3R-copper aluminum oxide by r2SCAN+rVV10 → formation energy per atom -2.33 eV atom⁻¹
K$_3$GdSc$_2$O$_6$ [C2/m, No. 12] by r2SCAN meta-GGA → G-modulus 60 GPa, modulus of elasticity 150 GPa
LiNbSeS [P63mc] by r2SCAN+rVV10 → volume per atom 16.9 Å^3/atom
Sr$_2$Pb$_6$La$_4$V$_5$S$_{22}$ [P$\bar{1}$, No. 2] by r2SCAN+rVV10 → formation energy per atom -1.52 eV atom⁻¹
tetragonal Sr$_2$MgTeO$_6$, vacancy on the O sublattice by the study of a defect (r2SCAN, against HSE06's band edges) → formation energy of the defect with the Fermi level at mid-gap, under growth conditions that favour it 1.49 eV
SrGeN2 [I-42d], (102) surface by r2SCAN meta-GGA → surface energy per unit area 1.45 J/m2
In2Zr6P3S6 [C2/m], (001) surface by r2SCAN meta-GGA → surface energy per unit area 0.07 J/m2
(001)-oriented BaW$_4$N$_5$ surface [P4/mmm, No. 123] by r2SCAN+rVV10 → surface energy per unit area 1.37 J/m2